{"formula": "Hf4S3Te3Se2", "case": "2D sheet", "xc": "SevenNet-l3i5 (machine-learned potential)", "mixing energy relative to isostructural Hf4S3Se5 and Hf4S3Te5 sheets [meV per atom]": 0.388}
{"formula": "Hf4S3Te4Se", "case": "2D sheet", "xc": "PBEsol", "remark": "doubtful: it includes the strain energy of another functional's geometry", "mixing energy relative to isostructural Hf4S3Se5 and Hf4S3Te5 sheets [meV per atom]": -0.292}